Computed values

r2SCAN ΔSCF on r2SCAN+rVV10 geometries gives a surface Ti atom (bonded to 3 N, and to O of the adsorbate; 0.7 Å above the adsorbate-free surface's top heavy atom) beside reacted H2O2 (split into O (on Ti) and H2O (with no bond to the surface)) on TiN(111), with a full layer of NH in the places of the next N (coverage 1.08 per nm²) (remark: its lab check passed, but had no case like this; an idealized termination; other products may be lower) a Ti 2p3/2 binding energy shift relative to the substrate peak of 0.65 eV, a Ti 2p3/2 BE shift from the substrate line (initial-state part only) of -0.88 eV and a Ti 2p3/2 final-state shift vs. the substrate line of 1.53 eV.
RPBE ΔSCF on r2SCAN+rVV10 geometries gives a surface Ti atom (bonded to 7 Si, and to O and C of the adsorbate; level with the adsorbate-free surface's top heavy atom) beside intact adsorbed COS on bare C54-TiSi2(001) (coverage 0.64 per nm²) (remark: its lab check passed, but had no case like this; the thin slab distorts; the surface is metastable, as it has a lower form; partly dissociated, with a bond stretched by over 18%) a Ti 2p3/2 binding energy shift relative to the substrate peak of 0.62 eV.
PBEsol ΔSCF on r2SCAN+rVV10 geometries gives a surface Ti atom (bonded to 5 O, and to S of the adsorbate; 0.8 Å below the adsorbate-free surface's top heavy atom) beside intact adsorbed MeSH on TiO2(101) (anatase, clean surface) (coverage 0.86 per nm²) (remark: its lab check passed, but had no case like this; less sure for a transition metal in a compound) a Ti 2p3/2 binding energy shift relative to the substrate peak of -0.10 eV.